Computed values

With rev-vdW-DF2, we obtain for an ordered monolayer of the amine C18H39N (R-NH2 → RNH2*, R = octadecyl) on bare Al(111) (3.63 molecules per nm², 1 per cell) (remark: not checked against measurements) a work function of the uncoated surface of 4.28 eV.